Relaxed structures from a DFT study of Hf on Si's site at the 90° Shockley partial in Si (Fd-3m)

They can include metastable forms and reference structures, such as a clean host or a free molecule. Learned potentials proposed many of the starting structures, and made any amorphous part.

The defect in the dipole's cell (HfSi575, charge -2), relaxed in r2SCAN:
576
Lattice="18.8602 -18.9094 0.0129 21.0645 18.9094 -0.0214 0 0 15.3992" pbc="T T T"
Si 19.644 -16.15 0.026
Si 21.829 -15.345 0.026
Si 15.052 -13.028 0.015
Si 21.739 -12.988 0.017
Si 17.275 -12.22 0.019
Si 23.923 -12.154 0.014
Si 10.54 -9.889 0.017
Si 17.253 -9.853 0.015
Si 23.902 -9.812 0.009
Si 19.479 -9.059 0.013
Si 19.516 -6.698 0.013
Si 8.259 -5.887 0.012
Si 15.065 -5.905 0.007
Si 21.744 -5.903 0.008
Si 28.352 -5.912 0.016
Si 34.842 -3.657 -0.004
Si 28.418 -3.567 0.019
Si 8.187 -3.512 0.002
Si 15.166 -3.537 0.006
Si 21.85 -3.545 0.011
Si 3.685 -2.755 0.025
Si 17.44 -2.761 0.006
Si 24.08 -2.749 0.002
Si 30.604 -2.702 0.037
Si 17.736 -0.41 0.014
Si 19.973 0.396 -0.001
Si 33.977 2.64 0.001
Si 20.253 2.746 0.009
Si 26.972 2.698 -0.006
Si 7.339 2.794 0.005
Si 13.741 2.895 0.017
Si 29.29 3.417 0.018
Si 22.5 3.543 0.009
Si 36.188 3.512 0.004
Si 15.949 3.606 0.007
Si 29.335 5.813 0.021
Si 16.012 5.942 0.005
Si 22.611 5.902 0.006
Si 31.589 6.613 -0.001
Si 18.224 6.71 0.003
Si 24.855 6.679 0.009
Si 24.888 9.046 0.005
Si 18.247 9.055 0.003
Si 13.847 9.843 0.011
Si 20.456 9.849 0
Si 27.124 9.828 0.011
Si 13.824 12.18 0.027
Si 20.424 12.204 -0.002
Si 27.101 12.204 0.001
Si 16.032 12.928 -0.007
Si 22.633 12.995 -0.001
Si 22.542 15.353 -0.002
Si 18.125 16.134 -0.004
Si 3.373 -0.394 0.097
Si 1.12 0.401 0.054
Si 7.632 0.43 0.076
Si 13.346 0.612 0.266
Si 31.299 -0.434 0.739
Si 11.134 0.618 1.26
Si 11.72 -3.43 1.808
Si 33.436 -0.598 1.768
Si 10.575 2.871 1.762
Si 16.312 -16.157 1.941
Si 18.513 -15.353 1.947
Si 18.415 -12.996 1.941
Si 25.025 -12.954 1.925
Si 13.884 -12.275 1.939
Si 20.623 -12.201 1.939
Si 13.885 -9.88 1.931
Si 20.594 -9.844 1.935
Si 27.189 -9.808 1.904
Si 9.427 -9.051 1.942
Si 16.125 -9.074 1.941
Si 29.408 -9.081 1.92
Si 22.802 -9.04 1.934
Si 29.407 -6.761 1.922
Si 16.163 -6.696 1.943
Si 22.834 -6.69 1.932
Si 9.434 -6.645 1.931
Si 18.409 -5.913 1.939
Si 25.049 -5.903 1.922
Si 11.686 -5.831 1.871
Si 25.143 -3.552 1.923
Si 18.514 -3.549 1.944
Si 33.777 -2.9 1.93
Si 20.763 -2.755 1.935
Si 27.361 -2.779 1.94
Si 14.057 -2.705 1.911
Si 21.009 -0.4 1.939
Si 27.574 -0.42 1.892
Si 23.261 0.399 1.909
Si 37.718 0.395 1.915
Si 23.596 2.746 1.934
Si 4.078 2.763 1.941
Si 16.962 2.752 1.936
Si 32.716 3.347 1.925
Si 19.187 3.545 1.936
Si 25.885 3.502 1.934
Si 6.227 3.612 1.91
Si 12.709 3.733 1.921
Si 32.708 5.77 1.92
Si 19.293 5.901 1.93
Si 25.972 5.876 1.932
Si 12.732 6.042 1.926
Si 14.946 6.744 1.928
Si 21.516 6.698 1.93
Si 8.342 6.778 1.862
Si 28.258 9.031 1.936
Si 14.951 9.073 1.93
Si 21.553 9.058 1.928
Si 17.156 9.842 1.93
Si 23.778 9.848 1.928
Si 17.123 12.181 1.931
Si 23.755 12.213 1.928
Si 19.313 12.989 1.924
Si 25.979 13.011 1.928
Si 19.223 15.34 1.921
Si 21.407 16.145 1.923
Si 21.091 18.504 1.931
Si 31.583 -5.942 1.967
Si 31.567 -3.593 1.994
Si 4.836 -3.532 1.953
Si 7.061 -2.706 1.961
Si 14.527 -0.376 2.011
Si 4.493 0.417 2.016
Si 16.744 0.398 1.963
Si 30.349 2.638 2.006
Si 28.236 6.634 1.954
Si 6.802 -0.337 2.116
Si 29.776 0.328 2.295
Si 11.235 -0.342 3.467
Si 34.35 0.346 3.743
Si 9.467 3.689 3.698
Si 26.087 -9.064 3.837
Si 12.772 -9.042 3.849
Si 26.092 -6.736 3.846
Si 12.791 -6.641 3.827
Si 28.307 -6.03 3.843
Si 28.329 -3.722 3.849
Si 24.075 -2.755 3.847
Si 10.661 -2.651 3.757
Si 24.29 -0.399 3.841
Si 36.628 -0.41 3.816
Si 26.515 0.363 3.811
Si 33.987 2.7 3.834
Si 13.681 2.784 3.829
Si 36.208 3.525 3.841
Si 9.449 6.014 3.764
Si 11.642 6.779 3.848
Si 24.904 9.065 3.85
Si 27.145 12.256 3.848
Si 22.621 12.989 3.85
Si 22.523 15.346 3.849
Si 18.117 16.145 3.844
Si 19.639 -16.149 3.875
Si 21.825 -15.345 3.874
Si 15.061 -13.019 3.861
Si 21.729 -12.993 3.865
Si 17.283 -12.219 3.865
Si 23.921 -12.193 3.859
Si 10.544 -9.883 3.862
Si 17.259 -9.854 3.862
Si 23.888 -9.849 3.856
Si 19.484 -9.063 3.86
Si 19.52 -6.703 3.859
Si 15.052 -5.877 3.867
Si 21.744 -5.904 3.856
Si 8.324 -5.808 3.866
Si 34.824 -3.616 3.886
Si 15.126 -3.499 3.874
Si 21.849 -3.549 3.853
Si 8.314 -3.392 3.858
Si 3.659 -2.762 3.87
Si 17.418 -2.747 3.872
Si 3.333 -0.402 3.879
Si 17.705 -0.396 3.932
Si 1.096 0.401 3.864
Si 13.431 0.425 3.904
Si 19.967 0.396 3.892
Si 20.258 2.747 3.862
Si 26.974 2.699 3.881
Si 7.295 2.895 3.861
Si 22.505 3.546 3.856
Si 15.898 3.551 3.855
Si 29.343 5.827 3.904
Si 15.99 5.903 3.85
Si 22.618 5.909 3.854
Si 31.603 6.622 3.853
Si 18.205 6.687 3.855
Si 24.864 6.692 3.851
Si 18.237 9.037 3.853
Si 11.638 9.099 3.85
Si 13.851 9.841 3.851
Si 20.444 9.841 3.853
Si 27.144 9.867 3.852
Si 13.831 12.171 3.859
Si 20.413 12.197 3.851
Si 16.024 12.955 3.86
Si 30.463 -2.852 3.965
Si 29.31 3.432 3.953
Si 7.712 0.606 4.129
Si 29.86 -0.615 4.462
Si 9.912 0.611 5.13
Si 27.695 -0.607 5.567
Si 10.445 2.857 5.63
Si 11.711 -3.439 5.742
Si 33.452 -0.414 5.738
Si 8.352 6.753 5.714
Si 16.29 -16.163 5.8
Si 18.498 -15.364 5.8
Si 18.407 -13.004 5.795
Si 25.019 -12.942 5.798
Si 13.936 -12.217 5.788
Si 20.615 -12.211 5.792
Si 20.584 -9.855 5.789
Si 13.912 -9.84 5.774
Si 27.192 -9.824 5.757
Si 9.428 -9.056 5.791
Si 16.147 -9.054 5.785
Si 22.791 -9.059 5.781
Si 29.398 -9.06 5.786
Si 9.434 -6.653 5.788
Si 16.18 -6.687 5.782
Si 22.816 -6.712 5.783
Si 29.396 -6.739 5.789
Si 31.603 -5.999 5.804
Si 18.425 -5.908 5.785
Si 25.025 -5.939 5.774
Si 11.681 -5.838 5.766
Si 31.576 -3.679 5.836
Si 25.088 -3.603 5.777
Si 4.822 -3.547 5.784
Si 18.534 -3.549 5.784
Si 27.296 -2.895 5.76
Si 20.784 -2.752 5.784
Si 33.703 -2.785 5.779
Si 7.032 -2.708 5.774
Si 14.018 -2.699 5.823
Si 21.057 -0.401 5.799
Si 4.322 0.408 5.828
Si 23.293 0.404 5.786
Si 37.695 0.39 5.763
Si 16.946 2.749 5.787
Si 30.625 2.689 5.846
Si 4.074 2.773 5.788
Si 23.59 2.754 5.785
Si 19.18 3.536 5.783
Si 25.864 3.528 5.784
Si 32.856 3.5 5.791
Si 6.231 3.631 5.804
Si 12.656 3.59 5.756
Si 12.7 5.936 5.761
Si 19.29 5.894 5.779
Si 25.964 5.895 5.781
Si 32.779 5.872 5.777
Si 14.914 6.698 5.77
Si 21.516 6.691 5.779
Si 28.218 6.676 5.796
Si 14.936 9.037 5.769
Si 21.551 9.051 5.776
Si 28.251 9.057 5.782
Si 17.143 9.821 5.775
Si 23.777 9.839 5.776
Si 17.119 12.164 5.776
Si 23.749 12.203 5.772
Si 19.305 12.993 5.773
Si 25.971 12.999 5.771
Si 19.216 15.35 5.776
Si 21.406 16.149 5.776
Si 21.104 18.512 5.772
Si 6.53 -0.373 5.886
Si 16.583 0.406 5.858
Si 14.262 -0.336 5.954
Si 31.243 0.382 5.981
Si 9.816 -0.373 7.314
Si 10.41 -2.682 7.6
Si 26.758 0.338 7.58
Si 9.461 3.68 7.589
Si 9.438 6.004 7.642
Si 19.634 -16.152 7.728
Si 21.822 -15.349 7.726
Si 15.061 -13.016 7.722
Si 21.733 -12.992 7.718
Si 17.282 -12.213 7.722
Si 23.917 -12.161 7.715
Si 10.547 -9.876 7.72
Si 17.258 -9.846 7.717
Si 23.894 -9.82 7.709
Si 12.783 -9.061 7.702
Si 19.484 -9.055 7.715
Si 26.1 -9.037 7.684
Si 12.814 -6.674 7.679
Si 19.521 -6.694 7.715
Si 26.124 -6.7 7.697
Si 8.26 -5.886 7.712
Si 15.07 -5.901 7.709
Si 21.75 -5.899 7.712
Si 28.334 -5.94 7.713
Si 28.382 -3.602 7.708
Si 34.8 -3.605 7.693
Si 8.188 -3.512 7.702
Si 15.17 -3.534 7.709
Si 21.86 -3.54 7.714
Si 3.684 -2.755 7.724
Si 17.445 -2.758 7.71
Si 24.095 -2.746 7.706
Si 17.745 -0.408 7.723
Si 24.443 -0.4 7.655
Si 36.666 -0.404 7.71
Si 34.416 0.327 7.742
Si 1.096 0.397 7.747
Si 19.989 0.394 7.714
Si 20.255 2.745 7.71
Si 27.017 2.7 7.669
Si 33.994 2.679 7.727
Si 7.337 2.793 7.704
Si 13.739 2.896 7.718
Si 22.503 3.541 7.711
Si 29.326 3.452 7.707
Si 36.204 3.525 7.715
Si 15.946 3.61 7.707
Si 29.351 5.841 7.698
Si 16.009 5.947 7.702
Si 22.612 5.901 7.706
Si 31.608 6.631 7.704
Si 18.222 6.708 7.702
Si 24.856 6.679 7.709
Si 11.641 6.75 7.681
Si 24.888 9.047 7.704
Si 11.639 9.075 7.687
Si 18.247 9.052 7.7
Si 13.855 9.81 7.697
Si 27.122 9.838 7.708
Si 20.453 9.852 7.699
Si 13.84 12.133 7.704
Si 20.421 12.207 7.697
Si 27.1 12.21 7.7
Si 16.019 12.96 7.687
Si 22.631 12.998 7.698
Si 22.541 15.356 7.698
Si 18.102 16.146 7.696
Si 30.588 -2.867 7.787
Si 3.358 -0.395 7.79
Si 7.632 0.429 7.774
Si 13.343 0.613 7.967
Si 31.1 -0.599 8.074
Si 11.132 0.618 8.96
Si 11.721 -3.429 9.509
Si 10.574 2.87 9.462
Si 18.415 -12.996 9.646
Si 25.021 -12.957 9.626
Si 13.886 -12.273 9.646
Si 20.623 -12.199 9.642
Si 13.888 -9.879 9.635
Si 20.597 -9.842 9.638
Si 27.182 -9.815 9.607
Si 16.127 -9.072 9.644
Si 29.394 -9.084 9.627
Si 9.429 -9.05 9.645
Si 22.805 -9.037 9.637
Si 29.392 -6.764 9.632
Si 16.167 -6.694 9.645
Si 22.842 -6.686 9.636
Si 9.435 -6.644 9.633
Si 18.414 -5.91 9.641
Si 25.058 -5.896 9.626
Si 11.686 -5.83 9.573
Si 18.524 -3.545 9.646
Si 25.158 -3.544 9.633
Si 33.723 -2.88 9.635
Si 20.777 -2.751 9.639
Si 27.38 -2.773 9.641
Si 14.057 -2.705 9.611
Si 33.146 -0.605 9.583
Si 21.067 -0.4 9.636
Si 27.619 -0.423 9.618
Si 23.351 0.387 9.606
Si 37.71 0.392 9.639
Si 23.616 2.74 9.623
Si 4.074 2.761 9.64
Si 16.961 2.757 9.636
Si 32.726 3.353 9.645
Si 19.188 3.545 9.635
Si 25.904 3.488 9.619
Si 6.224 3.61 9.609
Si 12.707 3.734 9.622
Si 32.713 5.773 9.632
Si 19.293 5.9 9.629
Si 25.98 5.867 9.621
Si 12.731 6.042 9.628
Si 28.237 6.644 9.637
Si 14.946 6.743 9.63
Si 21.517 6.698 9.629
Si 8.337 6.772 9.564
Si 28.258 9.037 9.628
Si 14.951 9.071 9.633
Si 21.552 9.058 9.626
Si 17.154 9.844 9.62
Si 23.778 9.848 9.627
Si 17.119 12.183 9.615
Si 23.755 12.212 9.626
Si 19.309 12.993 9.621
Si 25.979 13.011 9.628
Si 19.216 15.344 9.617
Si 21.401 16.145 9.619
Si 21.083 18.504 9.635
Si 16.308 -16.16 9.657
Si 18.509 -15.353 9.654
Si 31.604 -6.069 9.655
Si 31.592 -3.773 9.688
Si 4.836 -3.533 9.653
Si 7.06 -2.706 9.66
Si 14.526 -0.375 9.711
Si 4.487 0.416 9.71
Si 16.742 0.401 9.663
Si 29.813 0.36 9.7
Si 30.365 2.664 9.674
Si 6.798 -0.338 9.812
Si 11.233 -0.343 11.167
Si 31.259 -0.557 11.263
Si 9.465 3.688 11.398
Si 26.106 -9.03 11.539
Si 26.134 -6.69 11.55
Si 12.79 -6.644 11.528
Si 10.66 -2.651 11.457
Si 34.344 0.263 11.508
Si 13.681 2.784 11.528
Si 22.516 3.54 11.547
Si 22.623 5.904 11.548
Si 9.448 6.013 11.464
Si 24.87 6.684 11.545
Si 11.64 6.78 11.549
Si 18.235 9.038 11.546
Si 24.906 9.059 11.546
Si 20.413 12.195 11.546
Si 27.145 12.251 11.547
Si 16.03 12.945 11.546
Si 22.62 12.987 11.548
Si 22.522 15.344 11.545
Si 18.121 16.147 11.542
Si 19.644 -16.146 11.577
Si 21.83 -15.338 11.576
Si 15.05 -13.042 11.567
Si 21.737 -12.985 11.566
Si 17.273 -12.228 11.569
Si 23.93 -12.178 11.56
Si 10.542 -9.889 11.566
Si 17.257 -9.861 11.564
Si 23.905 -9.829 11.557
Si 19.483 -9.064 11.562
Si 12.769 -9.046 11.55
Si 19.525 -6.702 11.56
Si 15.051 -5.878 11.567
Si 21.751 -5.899 11.559
Si 28.348 -5.931 11.552
Si 8.322 -5.809 11.566
Si 28.411 -3.591 11.571
Si 34.835 -3.632 11.553
Si 15.127 -3.499 11.572
Si 21.865 -3.542 11.558
Si 8.312 -3.392 11.558
Si 3.658 -2.764 11.568
Si 30.612 -2.816 11.592
Si 17.419 -2.746 11.569
Si 24.097 -2.745 11.558
Si 3.339 -0.403 11.577
Si 17.716 -0.395 11.623
Si 24.378 -0.394 11.563
Si 36.636 -0.409 11.554
Si 1.107 0.403 11.559
Si 13.429 0.425 11.603
Si 19.985 0.395 11.577
Si 26.636 0.355 11.589
Si 33.962 2.627 11.561
Si 20.266 2.747 11.557
Si 26.981 2.706 11.576
Si 7.294 2.895 11.56
Si 29.291 3.447 11.63
Si 36.175 3.497 11.552
Si 15.897 3.556 11.557
Si 29.335 5.831 11.58
Si 15.989 5.908 11.555
Si 31.595 6.614 11.558
Si 18.205 6.689 11.551
Si 11.637 9.1 11.553
Si 13.856 9.827 11.567
Si 20.444 9.839 11.55
Si 27.147 9.859 11.552
Si 13.841 12.15 11.583
Si 7.709 0.605 11.827
Si 9.91 0.61 12.829
Si 10.444 2.856 13.33
Si 11.709 -3.441 13.441
Si 8.354 6.758 13.413
Si 16.295 -16.171 13.497
Si 18.5 -15.363 13.501
Si 18.41 -13.004 13.495
Si 25.022 -12.939 13.497
Si 13.902 -12.254 13.486
Si 20.618 -12.207 13.492
Si 13.896 -9.868 13.473
Si 20.59 -9.85 13.488
Si 27.196 -9.817 13.456
Si 9.425 -9.059 13.491
Si 16.134 -9.069 13.484
Si 22.798 -9.05 13.481
Si 29.397 -9.048 13.483
Si 9.432 -6.656 13.488
Si 16.173 -6.698 13.48
Si 22.83 -6.702 13.483
Si 29.397 -6.724 13.488
Si 31.594 -5.975 13.513
Si 18.419 -5.914 13.482
Si 25.041 -5.918 13.475
Si 11.678 -5.84 13.465
Si 4.821 -3.55 13.484
Si 18.53 -3.554 13.481
Si 25.126 -3.582 13.483
Si 31.624 -3.646 13.531
Si 20.78 -2.754 13.48
Si 27.33 -2.82 13.489
Si 33.783 -2.843 13.479
Si 7.03 -2.709 13.474
Si 14.016 -2.699 13.52
Si 27.771 -0.534 13.46
Si 33.258 -0.549 13.451
Si 21.057 -0.402 13.488
Si 4.325 0.41 13.528
Si 16.584 0.406 13.548
Si 23.294 0.402 13.474
Si 37.757 0.39 13.454
Si 30.488 2.595 13.522
Si 16.949 2.749 13.484
Si 4.078 2.775 13.488
Si 23.59 2.753 13.483
Si 32.768 3.402 13.486
Si 19.184 3.538 13.478
Si 25.861 3.526 13.482
Si 6.234 3.634 13.503
Si 12.656 3.588 13.455
Si 32.74 5.801 13.478
Si 12.701 5.934 13.46
Si 19.291 5.897 13.476
Si 25.962 5.892 13.48
Si 14.913 6.702 13.48
Si 21.519 6.689 13.474
Si 28.221 6.655 13.497
Si 14.935 9.042 13.489
Si 21.552 9.049 13.473
Si 28.252 9.041 13.483
Si 17.145 9.816 13.473
Si 23.778 9.835 13.473
Si 17.124 12.156 13.467
Si 23.75 12.2 13.47
Si 19.31 12.985 13.473
Si 25.971 12.995 13.471
Si 19.223 15.34 13.467
Si 21.411 16.146 13.474
Si 21.145 18.513 13.479
Si 6.532 -0.373 13.586
Si 14.262 -0.336 13.649
Hf 30.495 -0.107 13.676
Si 9.815 -0.373 15.013
Si 10.409 -2.683 15.299
Si 26.625 0.348 15.317
Si 34.468 0.301 15.283
Si 9.463 3.682 15.288
Si 9.44 6.006 15.34
Si 12.775 -9.07 15.399
Si 26.109 -9.024 15.382
Si 12.81 -6.681 15.376
Si 26.137 -6.682 15.397
Si 24.358 -0.397 15.391
Si 36.708 -0.414 15.369
Si 11.644 6.752 15.378
Si 11.642 9.076 15.38
